DFT results

With r²SCAN+rVV10, we obtain for Ag2ClGaS2 in No. 36 a magnetic moment of 0.0 μB per atom.
With r²SCAN, of the electrons alone, at long wavelengths, we obtain for O5V2 in No. 63 a refr. index of 2.631 and a Δn of 0.251. Experiment gives O5V2 (Pmmn) a refractive index of 2.42.
With DFT (r2SCAN), we obtain for O8Pb3V2 in No. 2 a ρ of 7.06 g/cm³, an E_hull (compound itself excluded from the hull) of -2 meV/atom and an E_coh of 5.19 eV/atom.
With DFT (r2SCAN), we obtain for O3Sn2 in No. 31 a high-frequency dielectric constant of 5.61.
With DFT-PBEsol, we obtain for Ga2Lu in No. 191 a formation energy of -0.6 eV/atom.
Calculations on GaSe3Si in No. 148 with a calculation of effective masses (r²SCAN on HSE06+D3's structure, without spin-orbit coupling) yield an average hole effective mass of 0.72 m_e, a m*_DOS,e of 0.95 m_e, a m*e along the lightest axis of 0.32 m_e, a m*e along the heaviest axis of 0.93 m_e, an energy of the next band above the CBM at the same k-point, relative to the CBM of 0.62 eV and a density of states effective mass of holes mdh of 1.63 m_e.
With the Bethe-Salpeter equation (on r²SCAN's bands), we obtain for rock-salt ClRb in No. 225 a BSE binding energy of the lowest singlet exciton of 1.156 eV, an energy of the first bright exciton relative to the lowest singlet exciton of 0.000 meV, an energy difference ΔE between the first non-dark singlet state and the lowest singlet state of 0.000 meV, a total oscillator strength of the first bright excitonic transition of 8.41 per nm³, a polarization-maximized oscillator strength of the lowest bright excitonic transition of 8.4 per nm³ and an energy of the lowest singlet exciton relative to the lowest triplet of 162.7 meV.
With DFT (r2SCAN), we obtain for K3Nb3O6(BO3)2 in P31m a hydrostatic piezoelectric coefficient dh of 23.4 pC/N, a lowest eigenvalue of the piezoelectric strain tensor d_3jk (field along polar axis 3) of -6.7 pC/N, a largest shear piezoelectric strain constant of 32.9 pC/N and a largest squared coupling factor of the thickness-shear mode of 25.7 %.